Hf-Co-Al compound HfCoAl2 (P4/mmm), Ta substitutional on Hf, site fraction 1/8 | r²SCAN | density of states N(E) averaged over approximately EF ± 0.4 eV: 0.472 states/eV per atom | spin polarization ratio near the Fermi energy: -12.64 % | largest local spin magnetic moment μ_spin: 0.871 μ_B
Ni3Al (trinickel aluminide) (Pmmn), (001)-oriented surface, 8.6 Å thick film | HSEsol | vacuum work function: 4.9 eV
Mn-Co compound Mn3Co7 (P4/mmm), (101)-oriented surface, 4.8 Å thick film | PET-OMat-S (machine-learned potential) (remark: not the ground state) | surface energy: 2.6 J m-2
L12 FePd3 (Pm-3m) | TM | magnetic moment: 1.1 Bohr magnetons per atom [experiment: saturation moment per atom = 1.09 μB (Cu3Au type, 0 K, ordered state)]